Formula & Space group & Case & Functional & Remark & Result \\
\hline
CaPd$_{6}$Ag & P4/mmm, no. 123 & B$_\text{i}$ center & r2SCAN & - & E$_{bind}$ (single B interstitial) 1.90 eV; excess volume of the cell with one added B atom over the pristine cell 7.9 Å^3; net cell magnetic moment change ΔM for one added B atom 0.00 μ_B \\
CaPt3 & Pm-3m & interstitial B & r2SCAN & - & E$_{bind}$ (single B interstitial) 2.07 eV; excess volume of the cell with one added B atom over the pristine cell 8.5 Å^3; net cell magnetic moment change ΔM for one added B atom 0.00 μ_B \\
Pd$_{2}$Pt$_{3}$ & R$\bar{3}$m, no. 166 & B$_\text{i}$ center & r2SCAN & - & E$_{bind}$ (single B interstitial) 1.02 eV; excess volume of the cell with one added B atom over the pristine cell 7.7 Å^3; net cell magnetic moment change ΔM for one added B atom -5.57 μ_B \\
Ca$_{2}$IrPd$_{7}$Al$_{2}$ & Pmmm, no. 47 & B$_\text{i}$ center & revTPSS & in a cell of 24 atoms & E$_{bind}$ (single B interstitial) 3.06 eV; excess volume of the cell with one added B atom over the pristine cell 7.1 Å^3 \\
Y$_{4}$Rh$_{3}$Pt$_{9}$ & Pm$\bar{3}$m, no. 221 & B$_\text{i}$ center & r2SCAN & - & E$_{bind}$ (single B interstitial) 3.18 eV; excess volume of the cell with one added B atom over the pristine cell 5.2 Å^3; net cell magnetic moment change ΔM for one added B atom 3.68 μ_B \\
Tm3MgPt12 & P4/mmm & interstitial B & r2SCAN & 4f moments left out & E$_{bind}$ (single B interstitial) 1.46 eV; excess volume of the cell with one added B atom over the pristine cell 9.1 Å^3; net cell magnetic moment change ΔM for one added B atom 0.00 μ_B \\
Ca$_{2}$Pd$_{12}$AgTl & Cmme, no. 67 & B$_\text{i}$ center & BEEF-vdW & - & E$_{bind}$ (single B interstitial) 1.79 eV; excess volume of the cell with one added B atom over the pristine cell 7.6 Å^3; net cell magnetic moment change ΔM for one added B atom 0.00 μ_B \\
Pt$_{5}$Cd$_{3}$ & P4/mmm, no. 123 & B$_\text{i}$ center & r2SCAN & - & E$_{bind}$ (single B interstitial) 1.82 eV; excess volume of the cell with one added B atom over the pristine cell 9.1 Å^3; net cell magnetic moment change ΔM for one added B atom 0.00 μ_B \\